First-principles data

ordered GaP0.5As0.5 (space group Pm) by PBEsol (remark: without LO-TO splitting) => highest Γ-point phonon frequency 361 cm⁻¹
tetragonal zirconium oxide sulfide, biaxially strained by -1.2% in the (110) plane by GLLB-SC => m_h* (harmonic average over directions) 0.530 m0
CrMoC2 (space group R-3m) by PET-OMat-S (machine-learned potential) => lowest optical-branch frequency at the BZ center (negative for an imaginary mode) -54.95 cm⁻¹
InGaAlSb3 (space group Imm2) by HSE06@PBE => theoretical band-gap energy 0.84 eV